Computed values

HgIF (Pmmn, no. 59) was studied in r2SCAN+D4, where its min. optical phonon freq. (Γ point) equals -49 cm-1 and its ω_max(Γ) with LO–TO splitting equals 307 cm-1.
Within PBEsol, BaCu2Al2 (I4/mmm) is found to have an enthalpy of formation of -0.2 eV/atom.
CoTeSeCl (C2/m, no. 12) was studied in r2SCAN+rVV10, where its D_calc equals 5.73 g cm⁻³, its decomposition energy ΔEd (compound minus competing phases) equals 61 meV/atom, its atomization energy per atom equals 3.36 eV/atom and its DOS at EF equals 0.50 per eV per atom.
Within r²SCAN, K2Na(SCN)3 (R3, no. 146) is found to have a high-frequency dielectric constant of 2.51, a min. optical phonon freq. (Γ point) of 22 cm-1, an ω_max(Γ) with LO–TO splitting of 2143 cm-1 and a mean infrared-active phonon frequency of 35 cm-1.
W2O5Cl2 (Fmm2, no. 42) was studied in r2SCAN+D4, where its cell volume per atom equals 18 Å3/atom.
Within phonons alone in PBEsol, at 300 K, palladium indium silicide (Pd5InSi) (P4/mmm, no. 123) is found to have an electron MFP at 300 K of 18.8 nm.
LiMgGaTeO6 (R3, no. 146) was studied in HSE06, where its net magnetization equals 0.0 μB/atom.
MgTeO4 (Cmmm, no. 65) was studied in r²SCAN, where its calculated VBM–CBM gap equals 1.6 eV.
Within HSE06, Cd2Cl5(CN) (Cm) is found to have a calculated smallest valence-to-conduction band separation at the same k-point of 3.73 eV.
Within r²SCAN, intermetallic Lu3In (Pm-3m, no. 221) is found to have a calculated VBM–CBM gap of 0.0 eV.
hafnium tin oxide (HfSn2O4) (P2_1/c, no. 14) was studied in HSE06, where its calculated VBM–CBM gap equals 2.7 eV.
Within r²SCAN, lanthanum nickel germanide (LaNi2Ge) (R-3m, no. 166) is found to have a D_calc of 7.58 g cm⁻³, an atomization energy per atom of 4.84 eV/atom and a DOS at EF of 0.605 per eV per atom.
Within vdW-DF-cx, TiSi3S8 (P-4, no. 81) is found to have a net magnetization of 0.0 μB/atom.
Within r2SCAN+rVV10, HgSbO3 (P-31m, no. 162) is found to have a cell volume per atom of 18 Å3/atom.
Within r2SCAN+rVV10, gallium iridium sulfide (Ga3IrS3) (Cm, no. 8) is found to have an enthalpy of formation of -0.7 eV/atom.
As measured, TiO2 (phase not stated) has a band gap of 3.2 eV (pure). TiO2 (titanium(IV) oxide) (Pnma, no. 62) was studied in r²SCAN, where its calculated VBM–CBM gap equals 3.6 eV.
molybdenum gallium germanide (MoGaGe) (Fdd2, no. 43) was studied in r²SCAN, where its cell volume per atom equals 15 Å3/atom.
Within r²SCAN, scandium rhodium carbide (Sc2Rh6C) (Fm-3m, no. 225) is found to have a cell volume per atom of 14 Å3/atom.
Within optB86b-vdW, WI2F6 (Fmm2, no. 42) is found to have a net magnetization of 0.0 μB/atom.
Within r2SCAN+D4, Lu2CBr2 (R-3m, no. 166) is found to have an effective mass of electrons of 0.51 m0.
Within Boltzmann equation in PET-MAD, on a structure that the potential relaxed and DFT didn't, OsPS (P2_1/c, no. 14) (temperature: 300) is found to have a mean phonon thermal conductivity κph at 300 K from the Peierls-Boltzmann equation with a learned interatomic potential of 29.24 W m⁻¹ K⁻¹, a highest principal lattice thermal conductivity at 300 K from the Peierls–Boltzmann equation with a machine-learned force field of 32.61 W m⁻¹ K⁻¹, a lowest principal lattice thermal conductivity (LTC) at 300 K from a phonon BTE calculation with a machine learning potential (MLP) of 24.67 W m⁻¹ K⁻¹, a κL anisotropy (max/min) at 300 K from the phonon BTE with an ML potential of 1.32, an average isotopically pure lattice thermal conductivity at 300 K (BTE, machine-learning potential) of 29.77 W m⁻¹ K⁻¹ and a mode-averaged relative phonon linewidth ⟨Γ/ω⟩ (MLFF + BTE, 300 K) of 0.4 %.
Within r²SCAN, Fe3GaN (R-3m) is found to have an rms Fermi velocity of 2.34 10⁵ m/s and an ω_p²(majority spin) − ω_p²(minority spin) of 0.0 eV².
Rb2Th2P3F (R-3m, no. 166) was studied in r²SCAN, where its static dielectric constant ε0 equals 18.
PrAcO2Te (P4/nmm) was studied in r2SCAN, for its lowest face (remark: 4f levels left out), where its surface energy equals 0.69 J/m² and its surface IP equals 3.55 eV.
Mg2WRe2O12 (Pbcn) was studied in r²SCAN, where its D_calc equals 4.56 g cm⁻³, its decomposition energy ΔEd (compound minus competing phases) equals 29 meV/atom and its atomization energy per atom equals 5.80 eV/atom.
Within r2SCAN+rVV10, lead thulium bismuth sulfide (PbTmBiS4) (Pnma, no. 62) is found to have a D_calc of 6.89 g cm⁻³ and a decomposition energy ΔEd (compound minus competing phases) of -2 meV/atom.
Within r2SCAN with independent particles and G0W0's gap, at long wavelengths, Ba2TiSnO6 (R-3m) is found to have a static birefringence Δn (IPA) of 0.006 and a long-wavelength refractive index (IPA) of 2.09.
sodium rhodium telluride (NaRhTe2) (R-3m, no. 166) was studied in HSE06, where its calculated VBM–CBM gap equals 0.7 eV.
NaCa2AsTe4 (Cm, no. 8) was studied in r²SCAN, where its enthalpy of formation equals -1.1 eV/atom.
yttrium rhodium boride (YRhB2) (Pnma, no. 62) was studied in r²SCAN, where its D_calc equals 7.06 g cm⁻³, its decomposition energy ΔEd (compound minus competing phases) equals -31 meV/atom, its atomization energy per atom equals 6.26 eV/atom and its DOS at EF equals 0.09 per eV per atom.
LiLu3SiS7 (P6_3, no. 173) was studied in r2SCAN+rVV10, where its bulk modulus equals 74 GPa.
Within r²SCAN, inverse perovskite Ce3InN is found to have an enthalpy of formation of -1.0 eV/atom.